Computed values

ZnMoHf2 in P4/mmm, #123 by DFT-r2SCAN → absolute value of eQV_zz/h at the molybdenum nucleus 5.28 MHz, maximum molybdenum nuclear quadrupole resonance (NQR) frequency 1.58 MHz, zz component of the Zn electric-field-gradient tensor in its principal axis system -2.12 ×10²¹ V/m², zinc electric field gradient (EFG) asymmetry parameter 0.00, absolute value of eQV_zz/h at the zinc nucleus 6.26 MHz, maximum zinc nuclear quadrupole resonance (NQR) frequency 1.88 MHz
BiMg3Sb in P3m1, #156 by r2SCAN+rVV10 → absolute value of eQV_zz/h at the antimony nucleus 27.8 MHz, maximum antimony nuclear quadrupole resonance (NQR) frequency 8.33 MHz
In5PtPdCa in Imm2, #44 by DFT-r2SCAN → absolute value of eQV_zz/h at the palladium nucleus 35.6 MHz, maximum palladium nuclear quadrupole resonance (NQR) frequency 10.6 MHz
Co2CrScSb2 in Pmn2_1, #31 by DFT-r2SCAN → absolute value of eQV_zz/h at the chromium nucleus 2.57 MHz, maximum chromium nuclear quadrupole resonance (NQR) frequency 1.35 MHz
KCaBiBr6 in P-31c by r2SCAN+rVV10 → absolute value of eQV_zz/h at the calcium nucleus 0.174 MHz, maximum calcium nuclear quadrupole resonance (NQR) frequency 0.037 MHz, zz component of the Bi electric-field-gradient tensor in its principal axis system 0.058 ×10²¹ V/m², bismuth electric field gradient (EFG) asymmetry parameter 0.00, absolute value of eQV_zz/h at the bismuth nucleus 0.592 MHz, maximum bismuth nuclear quadrupole resonance (NQR) frequency 0.099 MHz
CsRbNa2Br4 in P2/m by r2SCAN+rVV10 → absolute value of eQV_zz/h at the rubidium nucleus 13.4 MHz, maximum rubidium nuclear quadrupole resonance (NQR) frequency 6.72 MHz
YRhSbO in P4/nmm by DFT-r2SCAN → absolute value of eQV_zz/h at the antimony nucleus 123 MHz, maximum antimony nuclear quadrupole resonance (NQR) frequency 37.0 MHz, zz component of the O electric-field-gradient tensor in its principal axis system 0.21 ×10²¹ V/m², oxygen electric field gradient (EFG) asymmetry parameter 0.00, absolute value of eQV_zz/h at the oxygen nucleus 0.131 MHz, maximum oxygen nuclear quadrupole resonance (NQR) frequency 0.039 MHz
CuNa2F6 in P2_1/c, #14 by DFT-r2SCAN → absolute value of eQV_zz/h at the copper nucleus 66.2 MHz, maximum copper nuclear quadrupole resonance (NQR) frequency 35.3 MHz